Calculated properties

We ran HSE06 on nitrogen substituting for oxygen (N_O) in zircon-type hafnium silicate (N↑ − N↓ equivalent to 0 μB at q = +5 and 1 μB at q = +4, higher-lying local minimum at q = +4) (remark: it has rearranged away from the named sites; the same atoms are lower as another defect; an unsure charge correction) and found that its mass-weighted displacement ΔQ between charge states +5 and +4 is 10.03 amu^½ Å and its maximum ionic displacement between the +5 and +4 charge states is 1.30 Å. When magnesium substituting for silicon adjacent to magnesium substituting for silicon (Mg_Si–Mg_Si) in 4H-silicon carbide (hk configuration on the Si sublattice, M = 2 μB (q = 0) and 3 μB (q = -1), metastable geometry in the -1 charge state) is calculated with HSE06 (remark: the spin is unsure; may be a broken-symmetry spin state), the mass-weighted displacement ΔQ between charge states 0 and -1 is 0.71 amu^½ Å and the maximum ionic displacement between the 0 and -1 charge states is 0.06 Å. We ran HSE06 on interstitial Cl near the interface of amorphous HfO2 on amorphous InGaZn4O7 (3.2 Å into the amorphous InGaZn4O7 from interface 2, bonded to 3 Hf + 1 In + 1 Zn at charge +3, bonded to 2 Zn at charge -1) (remark: one site in one model; the glass itself may hold the carrier; includes a wider rearrangement of the stack; involves a charge at which the stack's own anions bond to each other; not converged with the cell's size; its depth differs with its charge; this method missed its lab check; includes rebonding) and found that its mass-weighted displacement ΔQ between charge states +3 and +2 is 9.8 amu^½ Å. We ran r²SCAN on titanium substituting for tungsten (Ti_W) in 2H-tungsten diselenide (total magnetic moment 0 μB for q = 0 and 1 μB for q = -1) (remark: the spin is unsure) and found that its mass-weighted displacement ΔQ between charge states 0 and -1 is 0.39 amu^½ Å and its maximum ionic displacement between the 0 and -1 charge states is 0.01 Å. When a nitrogen self-interstitial adjacent to scandium substituting for gallium (N_i–Sc_Ga) in gallium nitride (total magnetic moment 2 μB for q = +1 and 1 μB for q = 0) is calculated with HISS, the mass-weighted displacement ΔQ between charge states +1 and 0 is 2.89 amu^½ Å and the maximum ionic displacement between the +1 and 0 charge states is 0.29 Å. We ran HSE06 on gold substituting for zirconium (Au_Zr) in monoclinic zirconia [P21/c, No. 14] (N↑ − N↓ equivalent to 1 μB at q = +2 and 0 μB at q = +1, higher-lying local minimum at q = +1) and found that its mass-weighted displacement ΔQ between charge states +2 and +1 is 2.40 amu^½ Å and its maximum ionic displacement between the +2 and +1 charge states is 0.13 Å. When interstitial O near the interfaces of the Hf0.5Zr0.5O2/SiO2 stack on Si(001) (1.5 Å into the amorphous SiO2 from interface 3, the second interface of SiO2 with Hf0.5Zr0.5O2, bonded to 1 O + 1 Si at charge 0, bonded to 2 Si at charge -2) is calculated with HSE06 (remark: one site in one model; one charge is only metastable; not converged with the cell's size; this method missed its lab check; includes rebonding), the mass-weighted displacement ΔQ between charge states 0 and -2 is 14.2 amu^½ Å. When Ni on La's site in hexagonal La2O3 [P-3m1] (net spin 2 μB at charge -1 and 1 μB at charge -2, in a metastable form at charge -2) is calculated with HISS (remark: it has rearranged away from the named sites), the mass-weighted displacement ΔQ between charge states -1 and -2 is 7.56 amu^½ Å and the maximum ionic displacement between the -1 and -2 charge states is 0.85 Å.